DFT results

According to HSE06 on r2SCAN geometries, a Zn atom (bonded to 4 O; 3.82 Å from the defect) at an O vacancy (charge 0; the missing O was bonded to 1 In, 1 Ga and 2 Zn; nearest metals Ga at 1.5 Å, Zn at 1.7 Å, In at 2.3 Å, Zn at 2.6 Å and Zn at 3.3 Å) in amorphous InGaZnO4 (remark: such values missed their lab check; a learned potential made the glass) has a quadrupole coupling C_Q of ⁶⁷Zn of 23.0 MHz.